Relaxed structures from a DFT study of an adatom of Au on free-standing monolayer WSe2 (2H) under 2% biaxial tension

They can include metastable forms and reference structures, such as a clean host or a free molecule. Learned potentials proposed many of the starting structures, and made any amorphous part.

A slab (AuSe72W36, charge +2, net moment 1 μB), relaxed in r2SCAN+rVV10:
109
Lattice="20.191 0 0 -10.0955 17.4859 0 0 0 19" pbc="T T F"
Se 6.734 1.941 6.746
Se 10.092 1.943 6.745
Se 0.006 1.955 6.743
Se 16.821 1.955 6.74
Se 1.689 4.858 6.747
Se 5.047 4.856 6.744
Se 8.415 4.86 6.744
Se 11.779 4.855 6.743
Se 15.137 4.86 6.746
Se -3.362 7.769 6.744
Se -0.002 7.77 6.744
Se 3.367 7.773 6.744
Se 6.734 7.767 6.744
Se 10.093 7.769 6.744
Se 13.462 7.774 6.744
Se -5.05 10.684 6.744
Se -1.681 10.689 6.743
Se 1.685 10.682 6.743
Se 5.044 10.68 6.746
Se 8.415 10.685 6.749
Se 11.783 10.678 6.747
Se -3.362 13.598 6.745
Se -0.003 13.6 6.745
Se 3.366 13.603 6.749
Se 6.725 13.584 6.742
Se 10.102 13.585 6.741
Se -8.396 16.512 6.745
Se -5.046 16.514 6.746
Se -1.682 16.519 6.745
Se 1.68 16.513 6.745
Se 5.031 16.513 6.744
Se 3.369 1.946 6.754
Se 13.459 1.947 6.752
Se -1.681 4.859 6.753
Se -6.729 13.603 6.751
Se 8.414 16.517 6.792
W 0.058 0.032 8.396
W 3.374 -0.002 8.397
W 10.099 -0.001 8.39
W 13.45 0 8.395
W 16.771 0.033 8.393
W 1.68 2.92 8.397
W 5.057 2.916 8.393
W 8.412 2.92 8.39
W 11.771 2.915 8.391
W 15.148 2.921 8.395
W 18.507 2.912 8.397
W 0.01 5.83 8.392
W 3.368 5.833 8.391
W 6.728 5.824 8.389
W 10.1 5.826 8.389
W 13.456 5.834 8.39
W 16.819 5.829 8.391
W -5.043 8.741 8.389
W -1.683 8.747 8.389
W 1.68 8.739 8.389
W 5.052 8.736 8.389
W 8.413 8.743 8.39
W 11.776 8.734 8.39
W 6.723 11.648 8.393
W -6.728 11.657 8.391
W -3.368 11.653 8.389
W 0.005 11.655 8.388
W 3.363 11.658 8.39
W 10.105 11.65 8.394
W 8.414 14.51 8.393
W -5.04 14.573 8.392
W -1.683 14.578 8.389
W 1.678 14.571 8.39
W 5.053 14.569 8.395
W 11.773 14.568 8.396
W -3.367 17.484 8.391
Se 8.412 16.515 9.907
Se 3.374 1.949 10.036
Se 6.736 1.942 10.036
Se 10.09 1.943 10.035
Se 13.455 1.949 10.035
Se 0.006 1.961 10.046
Se 16.818 1.96 10.045
Se -1.681 4.865 10.033
Se 1.69 4.865 10.039
Se 5.048 4.858 10.037
Se 8.415 4.861 10.034
Se 11.778 4.857 10.036
Se 15.136 4.865 10.037
Se -3.362 7.772 10.035
Se -0.003 7.773 10.035
Se 3.366 7.774 10.035
Se 6.733 7.766 10.035
Se 10.093 7.767 10.035
Se 13.463 7.774 10.035
Se -5.047 10.683 10.035
Se -1.681 10.689 10.033
Se 1.683 10.682 10.034
Se 5.039 10.676 10.035
Se 8.415 10.68 10.036
Se 11.786 10.674 10.035
Se -6.724 13.6 10.035
Se -3.36 13.596 10.034
Se -0.004 13.598 10.033
Se 3.361 13.599 10.035
Se 6.723 13.579 10.042
Se 10.103 13.58 10.044
Se -8.39 16.509 10.044
Se -5.04 16.512 10.04
Se -1.681 16.517 10.035
Se 1.675 16.51 10.038
Se 5.027 16.513 10.041
Au 8.384 16.516 12.26

A slab (AuSe72W36, charge +1), relaxed in r2SCAN+rVV10:
109
Lattice="20.191 0 0 -10.0955 17.4859 0 0 0 19" pbc="T T F"
Se 3.372 1.948 6.921
Se 6.733 1.945 6.918
Se 10.094 1.945 6.918
Se 13.455 1.948 6.921
Se 0.013 1.951 6.926
Se 16.814 1.951 6.926
Se -1.682 4.865 6.917
Se 1.69 4.861 6.92
Se 5.051 4.86 6.919
Se 8.414 4.859 6.917
Se 11.776 4.86 6.919
Se 15.137 4.861 6.921
Se -3.366 7.772 6.92
Se 0.002 7.772 6.92
Se 3.368 7.774 6.917
Se 6.732 7.772 6.916
Se 10.095 7.772 6.917
Se 13.459 7.774 6.917
Se -5.048 10.686 6.917
Se -1.682 10.687 6.916
Se 1.684 10.686 6.917
Se 5.048 10.684 6.917
Se 8.413 10.684 6.918
Se 11.779 10.684 6.917
Se -6.731 13.6 6.919
Se -3.364 13.601 6.916
Se 0 13.601 6.916
Se 3.367 13.6 6.92
Se 6.731 13.594 6.92
Se 10.096 13.594 6.92
Se -8.407 16.512 6.917
Se -5.047 16.517 6.92
Se -1.682 16.516 6.917
Se 1.683 16.517 6.92
Se 5.043 16.512 6.918
Se 8.413 16.502 6.925
W 3.364 0 8.565
W 6.732 0.003 8.561
W 10.094 0.003 8.561
W 13.462 0 8.565
W -1.682 2.924 8.558
W 1.706 2.928 8.569
W 5.055 2.917 8.563
W 8.413 2.917 8.561
W 11.772 2.917 8.564
W 15.121 2.928 8.569
W -3.363 5.829 8.565
W -0.001 5.829 8.565
W 3.37 5.834 8.563
W 6.733 5.831 8.561
W 10.094 5.831 8.561
W 13.457 5.834 8.564
W -5.05 8.744 8.561
W -1.682 8.745 8.56
W 1.686 8.744 8.561
W 5.05 8.743 8.56
W 8.413 8.742 8.561
W 11.777 8.743 8.56
W -6.731 11.656 8.561
W -3.365 11.658 8.559
W 0.001 11.658 8.559
W 3.367 11.656 8.56
W 6.729 11.652 8.562
W 10.098 11.652 8.562
W 8.413 14.548 8.568
W -8.412 14.574 8.564
W -5.046 14.572 8.56
W -1.682 14.573 8.559
W 1.682 14.572 8.56
W 5.048 14.574 8.564
W -10.088 17.482 8.558
W 6.724 17.482 8.558
Se -0.008 1.939 10.187
Se 3.381 1.943 10.207
Se 6.736 1.944 10.205
Se 10.091 1.944 10.206
Se 13.446 1.943 10.207
Se 16.835 1.939 10.188
Se -1.682 4.864 10.208
Se 1.69 4.872 10.207
Se 5.054 4.861 10.206
Se 8.413 4.859 10.205
Se 11.773 4.861 10.206
Se 15.137 4.872 10.207
Se -3.365 7.777 10.204
Se 0.001 7.777 10.204
Se 3.368 7.777 10.205
Se 6.732 7.772 10.204
Se 10.095 7.772 10.204
Se 13.459 7.777 10.205
Se -5.046 10.687 10.203
Se -1.682 10.688 10.202
Se 1.682 10.687 10.203
Se 5.046 10.683 10.205
Se 8.413 10.681 10.205
Se 11.781 10.683 10.205
Se -6.726 13.598 10.204
Se -3.363 13.6 10.203
Se -0.001 13.6 10.203
Se 3.362 13.598 10.204
Se 6.723 13.588 10.206
Se 10.104 13.588 10.206
Se -8.407 16.512 10.208
Se -5.043 16.514 10.204
Se -1.682 16.514 10.203
Se 1.679 16.514 10.204
Se 5.043 16.512 10.208
Se 8.414 16.525 10.189
Au 18.509 0.994 12.084

A slab (AuSe72W36, charge +1), relaxed in r2SCAN+rVV10:
109
Lattice="20.191 0 0 -10.0955 17.4859 0 0 0 19" pbc="T T F"
Se 16.818 1.96 6.746
Se 10.094 7.768 6.75
Se 6.722 13.585 6.745
Se 10.107 13.583 6.745
Se 5.032 16.514 6.746
Se 3.368 1.945 6.763
Se 6.73 1.945 6.754
Se 10.093 1.945 6.752
Se 13.458 1.945 6.758
Se 0.009 1.957 6.752
Se -1.682 4.857 6.76
Se 1.685 4.861 6.757
Se 5.049 4.857 6.754
Se 8.412 4.856 6.753
Se 11.775 4.857 6.75
Se 15.14 4.863 6.752
Se -3.365 7.772 6.751
Se 0 7.771 6.753
Se 3.365 7.77 6.754
Se 6.73 7.769 6.751
Se 13.46 7.771 6.751
Se -5.046 10.685 6.751
Se -1.683 10.686 6.753
Se 1.681 10.685 6.751
Se 5.043 10.68 6.752
Se 8.413 10.681 6.756
Se 11.782 10.679 6.751
Se -6.728 13.6 6.759
Se -3.364 13.601 6.752
Se -0.001 13.601 6.752
Se 3.363 13.6 6.757
Se -8.396 16.514 6.751
Se -5.043 16.516 6.757
Se -1.684 16.516 6.755
Se 1.676 16.516 6.753
Se 8.415 16.514 6.787
W 0.053 0.029 8.399
W 6.732 0.004 8.399
W 10.093 0.003 8.397
W 16.775 0.032 8.393
W 1.683 2.924 8.405
W 5.052 2.917 8.401
W 8.413 2.914 8.397
W 11.773 2.917 8.396
W 15.143 2.925 8.399
W 18.507 2.911 8.402
W 0.003 5.831 8.399
W 3.368 5.829 8.398
W 6.73 5.829 8.396
W 10.095 5.828 8.394
W 13.456 5.829 8.395
W 16.822 5.832 8.397
W -5.047 8.743 8.394
W -1.683 8.742 8.395
W 1.682 8.744 8.396
W 5.049 8.74 8.396
W 8.412 8.736 8.395
W 11.776 8.739 8.394
W 10.105 11.649 8.397
W -3.366 11.658 8.395
W 0 11.658 8.395
W 3.363 11.653 8.396
W 6.722 11.651 8.397
W 13.462 11.652 8.396
W 8.415 14.508 8.392
W -5.043 14.573 8.399
W -1.683 14.572 8.397
W 1.678 14.574 8.396
W 5.051 14.573 8.397
W 11.775 14.571 8.4
W -6.722 17.483 8.404
W 3.357 17.482 8.399
Se 8.412 16.512 9.897
Se 3.372 1.947 10.044
Se 6.733 1.945 10.043
Se 10.093 1.945 10.041
Se 13.455 1.947 10.037
Se 0.007 1.96 10.048
Se 16.815 1.959 10.045
Se -1.684 4.863 10.039
Se 1.686 4.868 10.045
Se 5.051 4.86 10.042
Se 8.413 4.858 10.038
Se 11.775 4.859 10.039
Se 15.138 4.867 10.041
Se -3.366 7.774 10.039
Se -0.001 7.775 10.04
Se 3.365 7.773 10.039
Se 6.73 7.769 10.04
Se 10.095 7.768 10.038
Se 13.46 7.771 10.037
Se -5.045 10.684 10.039
Se -1.683 10.686 10.037
Se 1.68 10.686 10.039
Se 5.041 10.678 10.04
Se 8.413 10.677 10.036
Se 11.784 10.675 10.04
Se -6.725 13.596 10.038
Se -3.362 13.599 10.041
Se -0.002 13.599 10.04
Se 3.361 13.598 10.036
Se 6.722 13.583 10.041
Se 10.105 13.58 10.044
Se -8.393 16.51 10.047
Se -5.037 16.513 10.044
Se -1.682 16.515 10.04
Se 1.673 16.514 10.041
Se 5.032 16.515 10.042
Au 8.394 16.513 12.255

A slab (AuSe72W36, charge +1), relaxed in r2SCAN+rVV10:
109
Lattice="20.191 0 0 -10.0955 17.4859 0 0 0 19" pbc="T T F"
Se 3.376 1.948 6.98
Se 6.735 1.945 6.98
Se 10.097 1.945 6.977
Se 13.458 1.945 6.98
Se 16.817 1.948 6.98
Se 0.001 1.956 6.992
Se -1.687 4.862 6.98
Se 1.688 4.86 6.981
Se 5.053 4.858 6.979
Se 8.416 4.857 6.977
Se 11.777 4.858 6.977
Se 15.139 4.86 6.98
Se -3.367 7.773 6.977
Se 0 7.771 6.979
Se 3.367 7.773 6.976
Se 6.733 7.769 6.976
Se 10.096 7.769 6.977
Se 13.459 7.771 6.977
Se -5.047 10.684 6.978
Se -1.683 10.687 6.977
Se 1.683 10.686 6.977
Se 5.047 10.683 6.977
Se 8.413 10.681 6.98
Se 11.778 10.681 6.981
Se -6.728 13.593 6.983
Se -3.365 13.601 6.981
Se 0.001 13.601 6.978
Se 3.366 13.601 6.98
Se 6.73 13.594 6.982
Se 10.096 13.587 6.981
Se -8.4 16.505 6.993
Se -5.042 16.516 6.983
Se -1.679 16.515 6.978
Se 1.682 16.516 6.978
Se 5.044 16.516 6.983
Se 8.402 16.506 6.991
W 3.385 0.01 8.632
W 6.738 0.001 8.624
W 10.097 0.002 8.621
W 13.456 0.002 8.624
W 16.809 0.008 8.631
W 1.702 2.926 8.63
W 5.056 2.918 8.626
W 8.417 2.916 8.622
W 11.777 2.917 8.622
W 15.137 2.919 8.626
W 18.49 2.928 8.63
W -3.369 5.834 8.622
W 0 5.83 8.624
W 3.37 5.833 8.622
W 6.735 5.829 8.621
W 10.096 5.828 8.621
W 13.457 5.83 8.622
W -1.684 8.744 8.62
W 1.684 8.743 8.62
W 5.05 8.741 8.619
W 8.413 8.738 8.621
W 11.777 8.739 8.622
W 15.141 8.742 8.62
W 10.095 11.647 8.627
W -6.728 11.65 8.624
W -3.365 11.656 8.622
W 0 11.658 8.62
W 3.365 11.656 8.62
W 6.728 11.65 8.623
W 11.78 14.547 8.631
W -5.046 14.57 8.627
W -1.681 14.572 8.622
W 1.682 14.573 8.621
W 5.047 14.571 8.625
W 8.412 14.55 8.631
W -10.096 17.483 8.604
Se 0 1.974 10.247
Se -8.385 16.496 10.25
Se 6.74 1.945 10.267
Se 10.097 1.944 10.265
Se 13.453 1.945 10.267
Se 3.381 1.951 10.268
Se 16.813 1.951 10.267
Se -1.69 4.875 10.268
Se 1.691 4.875 10.268
Se 5.054 4.864 10.265
Se 8.416 4.858 10.265
Se 11.776 4.858 10.265
Se 15.138 4.865 10.266
Se -3.367 7.777 10.264
Se 0 7.776 10.264
Se 3.368 7.776 10.263
Se 6.731 7.77 10.264
Se 10.095 7.768 10.265
Se 13.46 7.771 10.265
Se -5.044 10.681 10.265
Se -1.682 10.686 10.264
Se 1.682 10.686 10.263
Se 5.045 10.68 10.264
Se 8.409 10.676 10.266
Se 11.781 10.676 10.267
Se -6.719 13.584 10.271
Se -3.36 13.598 10.266
Se 0.001 13.6 10.264
Se 3.362 13.598 10.265
Se 6.72 13.584 10.269
Se 10.095 13.583 10.268
Se -5.028 16.512 10.27
Se -1.676 16.514 10.265
Se 1.679 16.514 10.265
Se 5.031 16.512 10.269
Se 8.388 16.497 10.252
Au 0.02 0.008 12.024

A slab (AuSe72W36, net moment 1 μB), relaxed in r2SCAN+rVV10:
109
Lattice="20.191 0 0 -10.0955 17.4859 0 0 0 19" pbc="T T F"
Se -0.002 1.941 6.764
Se 3.368 1.941 6.752
Se 6.73 1.94 6.754
Se 10.092 1.94 6.755
Se 13.454 1.939 6.753
Se 16.819 1.938 6.753
Se -1.687 4.856 6.755
Se 1.683 4.86 6.752
Se 5.046 4.856 6.755
Se 8.411 4.855 6.754
Se 11.775 4.855 6.753
Se 15.14 4.856 6.754
Se -3.368 7.769 6.757
Se -0.003 7.768 6.759
Se 3.363 7.772 6.755
Se 6.728 7.77 6.754
Se 10.093 7.77 6.754
Se 13.458 7.77 6.754
Se -5.05 10.684 6.757
Se -1.686 10.683 6.757
Se 1.679 10.684 6.757
Se 5.044 10.684 6.755
Se 8.41 10.684 6.753
Se 11.776 10.684 6.754
Se -6.733 13.598 6.757
Se -3.368 13.598 6.757
Se -0.004 13.598 6.757
Se 3.362 13.598 6.757
Se 6.724 13.596 6.753
Se 10.094 13.597 6.754
Se -8.415 16.51 6.755
Se -5.052 16.513 6.759
Se -1.686 16.511 6.757
Se 1.68 16.511 6.757
Se 5.046 16.513 6.759
Se 8.406 16.51 6.753
W 3.359 0 8.399
W 6.728 -0.001 8.399
W 13.457 -0.002 8.399
W 16.825 -0.001 8.403
W 1.697 2.922 8.391
W 5.049 2.912 8.397
W 8.411 2.913 8.397
W 11.774 2.912 8.396
W 15.135 2.912 8.392
W 18.492 2.915 8.397
W -0.003 5.822 8.4
W 3.364 5.83 8.397
W 6.729 5.827 8.396
W 10.093 5.827 8.396
W 13.457 5.827 8.396
W 16.824 5.826 8.399
W -1.686 8.741 8.399
W 1.681 8.741 8.399
W 5.046 8.741 8.397
W 8.41 8.741 8.396
W 11.776 8.741 8.396
W 15.14 8.74 8.398
W -3.368 11.655 8.399
W -0.003 11.655 8.399
W 3.362 11.655 8.398
W 6.727 11.654 8.396
W 10.093 11.654 8.396
W 13.457 11.655 8.398
W -5.051 14.569 8.399
W -1.686 14.569 8.399
W 1.679 14.569 8.399
W 5.045 14.569 8.399
W 8.407 14.565 8.392
W 11.775 14.57 8.399
W -0.003 17.483 8.398
W 10.089 17.471 8.397
Se -0.018 1.932 10.02
Se 3.368 1.943 10.041
Se 6.73 1.941 10.04
Se 10.093 1.941 10.039
Se 13.456 1.942 10.039
Se 16.819 1.942 10.045
Se -1.688 4.854 10.045
Se 1.684 4.859 10.041
Se 5.047 4.856 10.038
Se 8.411 4.856 10.039
Se 11.775 4.855 10.038
Se 15.138 4.854 10.038
Se -3.369 7.769 10.041
Se -0.003 7.768 10.04
Se 3.364 7.771 10.04
Se 6.729 7.77 10.039
Se 10.093 7.769 10.038
Se 13.457 7.769 10.039
Se -5.051 10.683 10.041
Se -1.686 10.683 10.042
Se 1.68 10.683 10.041
Se 5.045 10.684 10.039
Se 8.41 10.683 10.038
Se 11.774 10.683 10.039
Se -6.734 13.597 10.041
Se -3.369 13.598 10.042
Se -0.003 13.598 10.041
Se 3.362 13.598 10.041
Se 6.727 13.596 10.039
Se 10.091 13.597 10.038
Se -8.418 16.511 10.045
Se -5.052 16.513 10.04
Se -1.686 16.513 10.041
Se 1.679 16.512 10.041
Se 5.044 16.512 10.043
Se 8.41 16.508 10.045
Au 19.132 1.33 12.248

A slab (AuSe72W36, charge +1), relaxed in HSE06:
109
Lattice="20.1177 0 0 -10.0589 17.4225 0 0 0 19" pbc="T T F"
Se 0.015 1.944 6.906
Se 3.359 1.942 6.902
Se 6.708 1.938 6.898
Se 10.057 1.938 6.898
Se 13.406 1.942 6.902
Se 16.75 1.944 6.907
Se -1.676 4.848 6.896
Se 1.685 4.841 6.902
Se 5.033 4.842 6.901
Se 8.383 4.841 6.899
Se 11.733 4.841 6.901
Se 15.08 4.841 6.902
Se -3.355 7.743 6.898
Se 0.002 7.743 6.898
Se 3.356 7.744 6.898
Se 6.708 7.743 6.899
Se 10.058 7.743 6.899
Se 13.409 7.744 6.898
Se -5.031 10.646 6.896
Se -1.676 10.647 6.894
Se 1.678 10.646 6.896
Se 5.031 10.644 6.898
Se 8.383 10.644 6.901
Se 11.735 10.645 6.899
Se -6.707 13.549 6.898
Se 3.354 13.549 6.898
Se 6.709 13.543 6.903
Se 10.056 13.543 6.903
Se -3.353 13.551 6.894
Se 0 13.551 6.894
Se -8.375 16.45 6.896
Se 5.022 16.45 6.896
Se 8.382 16.438 6.905
Se -5.029 16.456 6.898
Se -1.677 16.456 6.896
Se 1.676 16.456 6.898
W 3.353 0 8.54
W 6.708 0.002 8.537
W 10.057 0.002 8.537
W 13.412 0 8.54
W -1.676 2.914 8.532
W 1.698 2.916 8.55
W 5.036 2.905 8.541
W 8.382 2.906 8.538
W 11.729 2.905 8.541
W 15.067 2.916 8.55
W -3.352 5.807 8.54
W 0 5.808 8.54
W 3.358 5.812 8.542
W 6.708 5.809 8.54
W 10.057 5.809 8.54
W 13.408 5.812 8.542
W -5.032 8.712 8.537
W -1.676 8.713 8.535
W 1.679 8.712 8.537
W 5.031 8.711 8.539
W 8.383 8.71 8.54
W 11.734 8.711 8.539
W -6.706 11.613 8.537
W -3.353 11.615 8.534
W 0 11.615 8.534
W 3.354 11.613 8.537
W 6.705 11.609 8.542
W 10.061 11.609 8.542
W -8.382 14.519 8.54
W -5.028 14.518 8.535
W -1.676 14.519 8.534
W 1.675 14.518 8.535
W 5.029 14.518 8.54
W 8.382 14.496 8.55
W -10.051 17.417 8.532
W 6.698 17.416 8.532
Se -0.012 1.929 10.16
Se 3.37 1.934 10.182
Se 6.711 1.935 10.179
Se 10.053 1.935 10.179
Se 13.395 1.934 10.182
Se 16.777 1.929 10.159
Se -1.676 4.848 10.178
Se 5.035 4.843 10.181
Se 8.383 4.84 10.18
Se 11.73 4.842 10.181
Se 1.683 4.855 10.182
Se 15.082 4.855 10.182
Se -3.353 7.748 10.176
Se 0.001 7.748 10.176
Se 3.355 7.749 10.179
Se 6.707 7.743 10.18
Se 10.059 7.743 10.18
Se 13.41 7.749 10.179
Se -5.028 10.648 10.175
Se -1.676 10.649 10.174
Se 1.675 10.648 10.175
Se 5.026 10.643 10.179
Se 8.383 10.642 10.182
Se 11.739 10.643 10.18
Se -6.701 13.548 10.176
Se 3.349 13.548 10.176
Se 6.696 13.538 10.182
Se 10.068 13.538 10.182
Se -3.351 13.55 10.174
Se -0.001 13.55 10.174
Se 5.022 16.45 10.178
Se -8.375 16.45 10.178
Se -5.025 16.453 10.175
Se -1.677 16.453 10.175
Se 1.672 16.452 10.176
Se 8.382 16.468 10.162
Au 18.44 0.989 12.106

A slab (AuSe72W36, charge +1), relaxed in HSE06:
109
Lattice="20.1177 0 0 -10.0589 17.4225 0 0 0 19" pbc="T T F"
Se 0.007 1.947 6.728
Se 3.355 1.936 6.731
Se 6.707 1.937 6.721
Se 10.059 1.937 6.722
Se 13.41 1.936 6.733
Se 16.757 1.947 6.729
Se -1.677 4.838 6.732
Se 1.68 4.843 6.724
Se 5.032 4.84 6.721
Se 8.383 4.84 6.722
Se 11.734 4.839 6.723
Se 15.085 4.843 6.726
Se -3.353 7.743 6.722
Se 0.001 7.743 6.721
Se 3.354 7.743 6.722
Se 6.708 7.742 6.723
Se 10.058 7.742 6.724
Se 13.411 7.743 6.724
Se -5.03 10.646 6.723
Se -1.676 10.647 6.722
Se 1.677 10.647 6.722
Se 5.028 10.643 6.727
Se 8.383 10.645 6.735
Se 11.737 10.642 6.727
Se 6.7 13.539 6.731
Se 10.064 13.538 6.731
Se -6.708 13.551 6.733
Se -3.353 13.55 6.722
Se 0.001 13.551 6.722
Se 3.355 13.551 6.734
Se -8.369 16.455 6.728
Se -5.025 16.454 6.724
Se -1.676 16.455 6.722
Se 1.672 16.455 6.726
Se 5.016 16.454 6.73
Se 8.382 16.454 6.778
W 0.049 0.028 8.378
W 6.709 0.002 8.362
W 10.056 0.002 8.363
W 16.715 0.028 8.378
W -1.676 2.901 8.374
W 1.679 2.914 8.37
W 5.035 2.906 8.363
W 8.383 2.904 8.361
W 11.731 2.906 8.366
W 15.086 2.914 8.372
W -3.356 5.81 8.366
W 0.004 5.81 8.364
W 3.357 5.808 8.362
W 6.707 5.807 8.361
W 10.059 5.807 8.363
W 13.409 5.808 8.364
W -5.029 8.711 8.363
W -1.676 8.71 8.361
W 1.676 8.711 8.362
W 5.031 8.707 8.364
W 8.383 8.706 8.367
W 11.735 8.708 8.365
W -6.705 11.61 8.367
W -3.353 11.615 8.361
W 0.001 11.615 8.362
W 3.352 11.61 8.367
W 6.698 11.608 8.374
W 10.067 11.608 8.374
W -8.384 14.52 8.375
W -5.025 14.52 8.365
W -1.676 14.518 8.362
W 1.672 14.52 8.366
W 5.031 14.519 8.377
W 8.382 14.462 8.379
W -6.695 17.419 8.37
W 3.343 17.418 8.373
Se 8.382 16.455 9.897
Se 3.363 1.941 10.004
Se 6.709 1.937 10.002
Se 10.055 1.937 10.004
Se 13.402 1.941 10.007
Se 0.012 1.958 10.016
Se 16.753 1.958 10.016
Se -1.676 4.848 10.004
Se 5.033 4.841 10.002
Se 8.382 4.839 10.001
Se 11.732 4.842 10.005
Se 1.683 4.852 10.006
Se 15.083 4.852 10.008
Se -3.352 7.747 10.003
Se 0 7.747 10.002
Se 3.353 7.742 10.002
Se 6.705 7.738 10.004
Se 10.059 7.739 10.005
Se 13.413 7.743 10.003
Se -5.025 10.645 10.004
Se -1.676 10.646 10
Se 1.673 10.644 10.003
Se 5.021 10.635 10.009
Se 8.383 10.636 10.008
Se 11.744 10.636 10.009
Se -6.698 13.547 10.005
Se -3.35 13.549 10.003
Se -0.004 13.548 10.003
Se 3.345 13.546 10.006
Se 6.693 13.53 10.018
Se 10.072 13.53 10.018
Se -8.356 16.454 10.016
Se -5.016 16.453 10.006
Se -1.677 16.454 10.001
Se 1.662 16.453 10.008
Se 5.005 16.454 10.018
Au 8.368 16.449 12.279

A slab (AuSe72W36, net moment 1 μB), relaxed in HSE06:
109
Lattice="20.1177 0 0 -10.0589 17.4225 0 0 0 19" pbc="T T F"
Se 0.004 1.934 6.67
Se 3.355 1.935 6.669
Se 6.708 1.934 6.667
Se 10.061 1.934 6.667
Se 13.413 1.935 6.669
Se 16.764 1.936 6.669
Se -1.674 4.836 6.671
Se 1.679 4.838 6.669
Se 5.031 4.838 6.668
Se 8.384 4.838 6.667
Se 11.737 4.839 6.667
Se 15.09 4.84 6.668
Se -3.35 7.742 6.669
Se 0.002 7.741 6.669
Se 3.355 7.742 6.669
Se 6.708 7.742 6.668
Se 10.061 7.742 6.667
Se 13.415 7.742 6.668
Se -5.027 10.646 6.669
Se -1.674 10.645 6.669
Se 1.679 10.646 6.669
Se 5.032 10.646 6.669
Se 8.384 10.645 6.669
Se 11.739 10.645 6.668
Se -3.351 13.549 6.669
Se 0.003 13.549 6.669
Se 6.709 13.548 6.67
Se 10.064 13.548 6.669
Se -6.705 13.55 6.672
Se 3.357 13.55 6.671
Se -8.378 16.452 6.669
Se -5.026 16.452 6.668
Se -1.674 16.452 6.668
Se 1.677 16.453 6.668
Se 5.029 16.455 6.669
Se 8.385 16.453 6.681
W 0.014 0.001 8.311
W 6.709 -0.001 8.306
W 10.06 -0.001 8.307
W 13.41 -0.002 8.308
W 16.755 0.006 8.308
W -1.674 2.899 8.31
W 1.679 2.903 8.309
W 5.032 2.903 8.306
W 8.384 2.902 8.306
W 11.736 2.903 8.306
W 15.089 2.906 8.308
W -3.352 5.806 8.308
W 0.003 5.806 8.308
W 3.356 5.806 8.307
W 6.708 5.806 8.306
W 10.061 5.806 8.306
W 13.413 5.806 8.307
W -5.027 8.71 8.307
W -1.674 8.709 8.308
W 1.679 8.71 8.308
W 5.032 8.709 8.307
W 8.384 8.709 8.306
W 11.738 8.709 8.306
W -6.704 11.613 8.308
W -3.351 11.613 8.308
W 0.003 11.613 8.308
W 3.356 11.613 8.308
W 6.708 11.613 8.309
W 10.063 11.611 8.306
W -8.382 14.518 8.313
W -5.026 14.518 8.308
W -1.674 14.517 8.307
W 1.678 14.518 8.308
W 5.034 14.519 8.31
W 8.388 14.506 8.311
W -6.701 17.42 8.306
Se 3.357 1.934 9.945
Se 6.708 1.935 9.945
Se 10.06 1.935 9.945
Se 13.411 1.936 9.945
Se 16.763 1.94 9.949
Se -1.674 4.838 9.946
Se 1.68 4.839 9.947
Se 5.032 4.838 9.945
Se 8.384 4.838 9.944
Se 11.737 4.839 9.945
Se 15.089 4.841 9.947
Se -3.351 7.742 9.946
Se 0.002 7.742 9.947
Se 3.355 7.742 9.946
Se 6.708 7.741 9.945
Se 10.061 7.741 9.945
Se 13.414 7.742 9.945
Se -5.027 10.645 9.946
Se -1.674 10.645 9.946
Se 1.679 10.645 9.947
Se 5.031 10.644 9.947
Se 8.386 10.644 9.945
Se 11.738 10.644 9.946
Se -6.702 13.548 9.948
Se -3.35 13.549 9.946
Se 0.002 13.549 9.946
Se 3.355 13.549 9.946
Se 8.398 16.445 9.934
Se -5.025 16.453 9.946
Se -1.674 16.453 9.945
Se 1.676 16.453 9.947
Se 5.025 16.454 9.949
Se 0.005 1.937 9.951
Se 6.707 13.546 9.951
Se 10.063 13.545 9.953
Se -8.376 16.454 9.953
Au 9.221 15.97 12.333
